Simulation summary

Calculations on Cr in the symmetric tilt Σ3(112)/[1$\bar{1}$0] GB of fcc Cu (one solute atom per 0.63 nm²) with PBEsol (remark: only its sign in r2SCAN was checked against measurements) yield a Rice-Wang change in work of separation per solute atom, solute at its most stable site on either fracture surface (negative if embrittling) of 0.24 eV.
Calculations on interfacial Zr at coincident Mo(110)/TiN(001) (one solute atom per 0.84 nm², matched at 12:10 surface cells, rotated by 26.2°, TiN strained by -1.9% and -4.1%) with PBEsol (remark: the same calculation in r2SCAN missed its lab check; an idealized interface, with no sites tried inside the TiN; the fracture surfaces are metastable) yield a solute-induced change in the work of separation per solute atom in the Rice-Wang model, solute on the TiN side after fracture (negative = embrittling) of 3.88 eV.
With RPBE, we obtain for V at the Cu/TiN coincidence phase boundary with (111) planes facing each other and N-terminated TiN (one solute atom per 0.66 nm², matched at 4:3 surface cells, rotated by 30°, TiN strained by -2.4% and -2.4%) (remark: the same calculation in r2SCAN missed its lab check; an idealized interface, with no sites tried inside the TiN; the two sides sheared, so it depends on the coverage) a solute-induced change in the work of separation per solute atom in the Rice-Wang model, solute on the TiN side after fracture (negative = embrittling) of -0.69 eV.
With r2SCAN, we obtain for substitutional Cl on the Cu site at the coincidence-site interface of Al-terminated θ-CuAl$_2$(001) and Ta-terminated WC-structured TaN(0001) (one solute atom per 1.08 nm², matched at 3:15 surface cells, rotated by 15°, TaN strained by 0.1% and -3.7%) (remark: this method missed its lab check; an idealized interface, with no sites tried inside the TaN; a lower, rearranged form isn't counted; may depend strongly on the coverage; the host has moments that may be an artifact; the conductor would break within itself first; the fracture surfaces are metastable) a solute-induced change in the work of separation per solute atom in the Rice-Wang model, solute on the CuAl$_2$ side after fracture (negative = embrittling) of -2.07 eV and a ΔW$_{sep}$ (solute on the CuAl$_2$ fracture surface) of -0.31 J m-2.
Calculations on grain-boundary Al in bcc W, S3 (112)[1$\bar{1}$0] symmetric tilt boundary (one solute atom per 0.74 nm²) with PBEsol (remark: only its sign in r2SCAN was checked against measurements) yield a Rice-Wang change in work of separation per solute atom, solute at its most stable site on either fracture surface (negative if embrittling) of -1.22 eV.
With r2SCAN, we obtain for Zr at the coincidence interface of Ir(111) with β-Si3N4(0001) (one solute atom per 1.60 nm², matched at 25:3 surface cells, rotated by 30°, Si3N4 strained by 3.2% and 3.2%) (remark: this method missed its lab check; an idealized interface, with no sites tried inside the Si3N4; the fracture surfaces are metastable; includes a transfer of charge that parted faces wouldn't have) a solute-induced change in the work of separation per solute atom in the Rice-Wang model, solute on the Si$_3$N$_4$ side after fracture (negative = embrittling) of 2.56 eV and a ΔW$_{sep}$ (solute on the Si$_3$N$_4$ fracture surface) of 0.26 J m-2.